Simulation summary

At the PBE0-D3(BJ)//ωB97X-D3(BJ) level, the gas-phase ion-pair formation e⁻ + NiCl2(OH2) → NiCl(OH2)⁺ + Cl⁻ + e⁻ (remark: not checked against measurements) shows a thermochemical threshold energy at 0 K of 7.83 eV.
At the PBE0-D3(BJ)//ωB97X-D3(BJ) level, the gas-phase dissociative ionization e⁻ + SMe → H2CS⁺ + H + 2 e⁻ (parent molecule: methanethiyl radical) (remark: not checked against measurements) shows a thermochemical threshold energy at 0 K of 11.52 eV.
At the r2SCAN-D4//ωB97X-D3(BJ) level, the reaction BiI3(g) + e⁻ → BiI2(g) + I⁻(g) (remark: not checked against measurements) shows a thermochemical threshold energy at 0 K of -1.08 eV.
According to B2GP-PLYP-D3(BJ)//ωB97X-D3(BJ), the gas-phase dissociative electron attachment e⁻ + Si(nPr)(OMe)3 → Si(nPr)(OMe)2⁻ + OCH3 (remark: not checked against measurements) has a thermochemical threshold energy at 0 K of 4.14 eV.
At the r2SCAN-D4//ωB97X-D3(BJ) level, GaF2⁻ formation through loss of neutral NH2 in DEA to gaseous GaF2(NH2) (remark: not checked against measurements) shows a thermochemical threshold energy at 0 K of 0.72 eV.
At the CCSD(T)//ωB97X-D3(BJ) level, the gas-phase dissociative electron attachment e⁻ + GaCl2(OSiH3) → GaCl(OSiH3) + Cl⁻ (remark: not checked against measurements) shows a thermochemical threshold energy at 0 K of 0.70 eV.
According to ωB97M-V//ωB97X-D3(BJ), the gas-phase dissociative ionization e⁻ + Pt(CO)2(CNMe) → Pt(CO)(CNMe) + CO⁺ + 2 e⁻ (CNMe: methyl isocyanide) (remark: not checked against measurements) has a thermochemical threshold energy at 0 K of 15.01 eV.
According to r2SCAN-D4//ωB97X-D3(BJ), the reaction AsHF2(g) + e⁻ → AsHF⁺(g) + F(g) + 2e⁻ (remark: not checked against measurements) has a thermochemical threshold energy at 0 K of 14.00 eV.
At the CCSD(T)//ωB97X-D3(BJ) level, the gas-phase dissociative ionization e⁻ + PH2(OMe) → PH(OMe)⁺ + H + 2 e⁻ (remark: not checked against measurements) shows a thermochemical threshold energy at 0 K of 11.13 eV.
According to r2SCAN-D4//ωB97X-D3(BJ), the gas-phase dissociative electron attachment e⁻ + AlH2(hmds) → AlH(hmds)⁻ + H (hmds: bis(trimethylsilyl)amido) (remark: not checked against measurements) has a thermochemical threshold energy at 0 K of 2.28 eV.
According to CCSD(T)//ωB97X-D3(BJ), the reaction CoHCl(g) + e⁻ → CoH(g) + Cl⁻(g) (remark: not checked against measurements; spin-contaminated) has a thermochemical threshold energy at 0 K of 0.58 eV.
At the PBE0-D3(BJ)//ωB97X-D3(BJ) level, the gas-phase dissociative ionization e⁻ + ZnMe(OSiMe3) → ZnMe + OSiMe3⁺ (rearranged) + 2 e⁻ (remark: not checked against measurements) shows a thermochemical threshold energy at 0 K of 10.45 eV.